Computed values

* Cs6Ta3Ni3Zn4As10 [P-4m2, No. 115]: r2SCAN meta-GGA net spin moment 0.00 μB/atom